DFT results

[DFT (r2SCAN)] lithium strontium phosphate (space group P6_1), absolute temperature 300 K: phonon thermal conductivity (κph) = 1.7 W/m-K, κ_lat without phonon-isotope scattering = 1.7 W/m-K, phonon thermal conductivity κph in grains of size 100 nm = 1.4 W/m-K, lattice thermal diffusivity (D_lat) = 0.76 mm²/s, volumetric heat capacity at constant volume = 2.23 MJ/(m³ K), anharmonic phonon linewidth as a percentage of phonon frequency (weighted by heat capacity) = 3.1
[DFT (r2SCAN)] Cs2Li3GaO4 (space group Ibam): strongest IR peak position = 537 cm⁻¹, IIR of the strongest band = 828 km/mol, total infrared absorption intensity = 4497 km/mol, highest LO frequency of the IR-active modes = 647 cm⁻¹
[HSE06+SOC] SrBiO3 (space group R-3c), p-type conduction: peak relaxation-time-normalized power factor at 300 K = 0.55 ×10¹⁰ W/(m K² s), peak relaxation-time-normalized power factor at 600 K = 1.4 ×10¹⁰ W/(m K² s), peak relaxation-time-normalized power factor at 900 K = 1.5 ×10¹⁰ W/(m K² s)
[HSE06+SOC] BaSbO2Cl (space group Cmcm), p-type conduction: thermopower at 300 K for a doping level of 1e+18 cm⁻³ = 679 μV K⁻¹, thermopower at 300 K for a doping level of 1e+19 cm⁻³ = 480 μV K⁻¹, thermopower at 300 K for a doping level of 1e+20 cm⁻³ = 282 μV K⁻¹, thermopower at 300 K for a doping level of 1e+21 cm⁻³ = 90 μV K⁻¹
[r2SCAN+U] La5W2O12 (space group C2/m): shortest W–O bond length = 1.93 Å, shortest La–O bond length = 2.41 Å
[HSE06+SOC] chalcopyrite AGSe: intrinsic carrier concentration at 900 K = 3.3e+15 cm^-3
[DFT (r2SCAN)] BaSrRu2O8 (space group R-3) (remark: without LO-TO splitting): highest Γ-point phonon frequency = 851 cm⁻¹
[r2SCAN+U and HSE06] NiTi2O5 (space group Cmcm): high-frequency relative permittivity = 4.81, ionic contribution to the dielectric constant = 18.2, RI = 2.19, birefringence = 0.105, reflectance R (hν < Eg) = 0.140, αel = 12.1 Å³ per formula unit
[DFT (r2SCAN)] Zn2Si2As3P (space group C2): position of the strongest Raman peak = 287 cm⁻¹, area percentage of the strongest Raman peak = 19, Raman efficiency (strongest line) = 730 ×10⁻⁹ per cm per sr, combined scattering efficiency of all Raman-active modes = 3700 ×10⁻⁹ per cm per sr, average electronic contribution to the dielectric constant = 10.58
[DFT (r2SCAN)] TaW3 (space group P4/mmm): ħω_ph at 50% of cumulative ρ(77 K) = 19 meV
[r2SCAN+SOC] KYHP3O10 (space group P-1), negative charge carriers (e⁻): thermopower at 600 K for a doping level of 1e+18 cm⁻³ = -505 μV K⁻¹, thermopower at 600 K for a doping level of 1e+19 cm⁻³ = -309 μV K⁻¹, thermopower at 600 K for a doping level of 1e+20 cm⁻³ = -132 μV K⁻¹, thermopower at 600 K for a doping level of 1e+21 cm⁻³ = -5 μV K⁻¹
[DFT (r2SCAN)] GaAlSb2 (space group I-42d): temperature derivative of the conduction band minimum energy at 300 K without thermal expansion = -0.18 meV/K, ZPR_c at fixed lattice constants = -18 meV, fixed-lattice ΔE_CBM(300 K) = -60 meV
[DFT (r2SCAN)] AuIr5S8 (space group F-43m): D(EF) with spin-orbit interaction = 0.41 per eV per atom
[r2SCAN+SOC] strontium hafnate (space group Cmcm), negative charge carriers (e⁻): thermopower at 600 K for a doping level of 1e+18 cm⁻³ = -558 μV K⁻¹, thermopower at 600 K for a doping level of 1e+19 cm⁻³ = -362 μV K⁻¹, thermopower at 600 K for a doping level of 1e+20 cm⁻³ = -185 μV K⁻¹, thermopower at 600 K for a doping level of 1e+21 cm⁻³ = -81 μV K⁻¹
[DFT (r2SCAN)] ilmenite-type calcium tin oxide: per-axis rms displacement of Ca atoms from equilibrium at 0 K = 0.046 Å, per-axis rms displacement of Sn atoms from equilibrium at 0 K = 0.031 Å, per-axis rms displacement of O atoms from equilibrium at 0 K = 0.055 Å
[PBEsol+SOC] BaIrGe3 (space group I4mm): high-energy cut-off of the phonon spectrum = 30 meV